Ir1 Mo1 Ti2 (Fm-3m, cubic) by r2SCAN -> net moment 0.00 μB per atom
Sr3Ni4As4 (Immm) by r2SCAN+rVV10 -> net moment 0.00 μB per atom
N4 Ta1 Y3 (Cmmm, orthorhombic) by r2SCAN+rVV10 -> net moment 0.00 μB per atom
La3Ni13B2 (P6/mmm) by r2SCAN (remark: the magnetic order is undecided) -> net moment 0.00 μB per atom
Ca1 Nb2 O6 (Pmma, orthorhombic) by HSE06 -> net moment 0.00 μB per atom
CrTi2O6 (P-31m) by r2SCAN+U+rVV10 -> net moment 0.22 μB per atom
Ac5SnTe4 (I4/m) by r2SCAN -> net moment 0.00 μB per atom
Ca8 Na1 O50 Si10 Sm1 Ti10 (P1, triclinic) by r2SCAN+U (remark: 4f moments left out) -> net moment 0.00 μB per atom
Al1 Cu1 P2 S6 (P21/c, monoclinic) by r2SCAN -> net moment 0.00 μB per atom
As1 Nb1 O8 Pr2 (I-4m2, tetragonal) by r2SCAN (remark: 4f moments left out) -> net moment 0.00 μB per atom
B2 Ba1 Rh2 (I4/mmm, tetragonal) by r2SCAN -> net moment 0.00 μB per atom
Ge2 Nb2 Ni1 (C2/m, monoclinic) by r2SCAN -> net moment 0.00 μB per atom
Ba2Ir2Sn (C2/c) by r2SCAN -> net moment 0.00 μB per atom
CoTi2O5 (Cmc21) by r2SCAN+U -> net moment 0.00 μB per atom
Pt6 Ta1 Zn1 (P4/mmm, tetragonal) by r2SCAN -> net moment 0.00 μB per atom
Ag1 Ba6 O2 (R-3, rhombohedral) by r2SCAN+rVV10 -> net moment 0.18 μB per atom